{"compound": "Sc2W5B7", "space_group": "#63", "method": "r²SCAN", "ΔEf [eV atom⁻¹]": -0.51}
{"compound": "CuPt2O3", "space_group": "#12", "method": "r²SCAN", "bulk modulus K [GPa]": 195}